Simulation summary

Task: estimate the r²SCAN result for rhombohedral CaBi(BO<sub>3</sub>)<sub>2</sub> [R-3].
Answer: nearest-neighbour bond length d(B–O) 1.38 angstrom, nearest-neighbour bond length d(Bi–O) 2.26 angstrom and nearest-neighbour bond length d(Ca–O) 2.36 angstrom

Q: What does r2SCAN+rVV10 give for Rb2TcS3 [C2/m]?
A: The nearest-neighbour bond length d(Tc–S) is 2.21 angstrom and the nearest-neighbour bond length d(Rb–S) is 3.25 angstrom.

Q: What does r2SCAN+rVV10 give for monoclinic Sr<sub>6</sub>PtP<sub>2</sub>N [P2<sub>1</sub>/c]?
A: The nearest-neighbour bond length d(Sr–N) is 2.58 angstrom, the nearest-neighbour bond length d(Sr–Pt) is 2.95 angstrom and the nearest-neighbour bond length d(Sr–P) is 3.04 angstrom.

Task: estimate the r²SCAN result for monoclinic MgGa<sub>2</sub>V<sub>3</sub>O<sub>8</sub> [C2].
Answer: nearest-neighbour bond length d(Ga–O) 1.84 angstrom, nearest-neighbour bond length d(V–O) 2.01 angstrom and nearest-neighbour bond length d(Mg–O) 2.04 angstrom

Q: What does r²SCAN give for monoclinic Sr<sub>3</sub>CuN<sub>2</sub> [C2/c]?
A: The nearest-neighbour bond length d(Cu–N) is 1.89 angstrom and the nearest-neighbour bond length d(Sr–N) is 2.55 angstrom.

Task: estimate the r²SCAN result for orthorhombic Ba<sub>2</sub>SrZn<sub>2</sub> [Cmmm].
Answer: nearest-neighbour bond length d(Ba–Sr) 4.42 angstrom

Q: What does r2SCAN+rVV10 give for Sr4AsS2 [Cmcm]?
A: The nearest-neighbour bond length d(Sr–S) is 2.92 angstrom and the nearest-neighbour bond length d(Sr–As) is 3.13 angstrom.

Q: What does r2SCAN+rVV10 give for monoclinic niobium(III) iodide [C2/c]?
A: The nearest-neighbour bond length d(Nb–I) is 2.82 angstrom.

Task: estimate the r2SCAN+U result for monoclinic AcCoPuO<sub>6</sub> [C2].
Answer: nearest-neighbour bond length d(Pu–O) 2.00 angstrom, nearest-neighbour bond length d(Co–O) 2.09 angstrom and nearest-neighbour bond length d(Ac–O) 2.52 angstrom